CuInTe2 (Pmn21), neutral Cu interstitial, 32-atom cell / r2SCAN / largest shift of a host atom: 0.162 Å
In<sub>3</sub>Ga<sub>3</sub>P<sub>4</sub>As<sub>2</sub> (Pmm2), neutral oxygen interstitial, calculated in a cell of 24 atoms / r2SCAN / largest shift of a host atom: 0.558 Å
Rh<sub>2</sub>Pd intermetallic (P-3m1), neutral boron interstitial, calculated in a cell of 27 atoms / r2SCAN / largest shift of a host atom: 0.122 Å
yttrium scandium nitride (Y<sub>2</sub>ScN<sub>3</sub>) (Cmc2<sub>1</sub>), neutral hydrogen interstitial, calculated in a cell of 36 atoms / r2SCAN / largest shift of a host atom: 0.154 Å
CdHg2Te3 (Pmm2), neutral Hg interstitial, 24-atom cell / r2SCAN / largest shift of a host atom: 0.149 Å
hafnium zirconate (HfZrO<sub>4</sub>) (I4<sub>1</sub>/a), neutral hydrogen interstitial, calculated in a cell of 24 atoms / r2SCAN / largest shift of a host atom: 0.501 Å
calcium lanthanum ruthenium oxide (CaLa<sub>2</sub>RuO<sub>6</sub>) (P2<sub>1</sub>/c), neutral lanthanum self-interstitial, calculated in a cell of 40 atoms / r2SCAN / largest shift of a host atom: 0.789 Å
CsMg<sub>4</sub>PAs<sub>2</sub> (P4/mmm), neutral cesium self-interstitial, calculated in a cell of 32 atoms / PBEsol / largest shift of a host atom: 1.698 Å
In<sub>2</sub>Al<sub>3</sub>PAs<sub>4</sub> (I-4m2), neutral arsenic self-interstitial, calculated in a cell of 30 atoms / r2SCAN / largest shift of a host atom: 1.064 Å
barium magnesium fluoride (Ba<sub>2</sub>MgF<sub>6</sub>) (P-3m1), neutral lithium interstitial, calculated in a cell of 27 atoms / r2SCAN / largest shift of a host atom: 0.239 Å
RhPt2Zn4 (I4/mmm), neutral N interstitial, 28-atom cell / r2SCAN / largest shift of a host atom: 0.183 Å
zirconium platinum palladium silicide (Zr<sub>2</sub>Pt<sub>3</sub>PdSi<sub>4</sub>) (P-4m2), neutral zirconium self-interstitial, calculated in a cell of 40 atoms / r2SCAN / largest shift of a host atom: 1.651 Å
lanthanum platinum palladium phosphide (La<sub>2</sub>PtPdP<sub>2</sub>) (P-6m2), neutral argon interstitial, calculated in a cell of 24 atoms / r2SCAN / largest shift of a host atom: 1.047 Å
Hf<sub>2</sub>RuAl<sub>3</sub> intermetallic (R-3m), neutral carbon interstitial, calculated in a cell of 24 atoms / r2SCAN / largest shift of a host atom: 0.421 Å
indium gallium telluride (In<sub>2</sub>GaTe<sub>3</sub>) (P-3m1), neutral indium self-interstitial, calculated in a cell of 24 atoms / r2SCAN / largest shift of a host atom: 3.086 Å
barium strontium gold oxide (Ba<sub>4</sub>SrAu<sub>2</sub>O<sub>8</sub>) (I4/mmm), neutral barium self-interstitial, calculated in a cell of 30 atoms / r2SCAN / largest shift of a host atom: 0.661 Å